Simulation summary

[HSE] MgSiPSb (space group I212121): frequency of the lowest Γ-point optical mode (negative values denote imaginary frequencies) = 85.99 cm⁻¹
[PET-OMat-S (machine-learned potential)] Fe4GeSi3Y2 (space group Amm2, #38), ε_biax = +1.2% in the (001) plane: frequency of the lowest Γ-point optical mode (negative values denote imaginary frequencies) = 109.2 cm⁻¹
[SevenNet-l3i5 (machine-learned potential)] CaNi3Al2 (space group P6/mmm), at 8 GPa: frequency of the lowest Γ-point optical mode (negative values denote imaginary frequencies) = 32.85 cm⁻¹
[PET-OMAD-S (machine-learned potential)] In3N7Sc3Y (space group R3m, #160): frequency of the lowest Γ-point optical mode (negative values denote imaginary frequencies) = 60.85 cm⁻¹, average lattice thermal conductivity at 300 K = 6.903 W m⁻¹ K⁻¹, lattice contribution to the thermal conductivity normal to the c axis at 300 K = 7.753 W m⁻¹ K⁻¹, κ_L along the c axis at 300 K = 5.203 W m⁻¹ K⁻¹, average lattice thermal conductivity of the isotopically pure crystal at 300 K = 6.908 W m⁻¹ K⁻¹
[Hartree-Fock] KLa2NbO6 (space group C2/m, #12): frequency of the lowest Γ-point optical mode (negative values denote imaginary frequencies) = 91.19 cm⁻¹
[BEEF-vdW] AsGaIn3PSb2 (space group Cm, #8), ε_biax = -1.5% in the (001) plane: frequency of the lowest Γ-point optical mode (negative values denote imaginary frequencies) = 33.33 cm⁻¹
[r²SCAN] Al4CdP4Te (space group R3m, #160): frequency of the lowest Γ-point optical mode (negative values denote imaginary frequencies) = 32.75 cm⁻¹
[PET-OMat-S (machine-learned potential)] AlMnSi (space group I4mm, #107): frequency of the lowest Γ-point optical mode (negative values denote imaginary frequencies) = 291.5 cm⁻¹
[HSE] FeGaIrSc (space group F-43m, #216) (remark: doubtful: the run may have ended in a false, metastable or unconverged electronic or spin state): frequency of the lowest Γ-point optical mode (negative values denote imaginary frequencies) = -155.7 cm⁻¹
[GGA-PBEsol] B19 NbPt: frequency of the lowest Γ-point optical mode (negative values denote imaginary frequencies) = 90.94 cm⁻¹
[GGA-PBEsol] Sr4Ir2Pt2C3N (space group Fmmm): frequency of the lowest Γ-point optical mode (negative values denote imaginary frequencies) = 49.45 cm⁻¹
[GGA-PBEsol] MgO2Zn (space group R3m, #160), ε_biax = +2% in the (0001) plane: frequency of the lowest Γ-point optical mode (negative values denote imaginary frequencies) = 121.1 cm⁻¹, average lattice thermal conductivity at 300 K = 37.27 W m⁻¹ K⁻¹, lattice contribution to the thermal conductivity normal to the c axis at 300 K = 43.07 W m⁻¹ K⁻¹, κ_L along the c axis at 300 K = 25.69 W m⁻¹ K⁻¹, average lattice thermal conductivity of the isotopically pure crystal at 300 K = 40.09 W m⁻¹ K⁻¹
[GGA-PBEsol] GeO4Sn (space group Pmmm, #47): frequency of the lowest Γ-point optical mode (negative values denote imaginary frequencies) = 87.84 cm⁻¹
[HSE] CdGa2S3Se (space group P1, #1): frequency of the lowest Γ-point optical mode (negative values denote imaginary frequencies) = 74.79 cm⁻¹
[PET-MAD-S 1.6 (machine-learned potential)] Sr2CN2F2 (space group P-3m1): frequency of the lowest Γ-point optical mode (negative values denote imaginary frequencies) = 71.01 cm⁻¹
[GGA-PBEsol] Al4Co3Ru (space group P4/mmm, #123): frequency of the lowest Γ-point optical mode (negative values denote imaginary frequencies) = 119.0 cm⁻¹
[r²SCAN] TiPdNiIn (space group F-43m): frequency of the lowest Γ-point optical mode (negative values denote imaginary frequencies) = 94.82 cm⁻¹
[MACE-MPA-0 (machine-learned potential)] TiW4 (space group I4/m, #87): frequency of the lowest Γ-point optical mode (negative values denote imaginary frequencies) = 146.6 cm⁻¹
[rev-vdW-DF2] Pd2SrZr (space group P4/mmm, #123), under biaxial strain of -1.5% in the (001) plane, other dimensions fixed: frequency of the lowest Γ-point optical mode (negative values denote imaginary frequencies) = 72.03 cm⁻¹
[GGA-PBEsol] HgSe2Zn (space group R3m, #160): frequency of the lowest Γ-point optical mode (negative values denote imaginary frequencies) = 19.62 cm⁻¹
[PET-MAD-S 1.6 (machine-learned potential)] Ta2TiCo9 (space group P-3m1), +3% biaxial strain in the (0001) plane: frequency of the lowest Γ-point optical mode (negative values denote imaginary frequencies) = 101.7 cm⁻¹
[HSE] PtAg5 (space group Cmmm): frequency of the lowest Γ-point optical mode (negative values denote imaginary frequencies) = 94.51 cm⁻¹
[r²SCAN] Cd3Cl4HgTl4 (space group I-42m, #121), ε_biax = +1.2% in the (001) plane: frequency of the lowest Γ-point optical mode (negative values denote imaginary frequencies) = 10.52 cm⁻¹
[LDA] AlCuSe2 (space group Pm, #6), under 0.5 GPa: frequency of the lowest Γ-point optical mode (negative values denote imaginary frequencies) = 58.37 cm⁻¹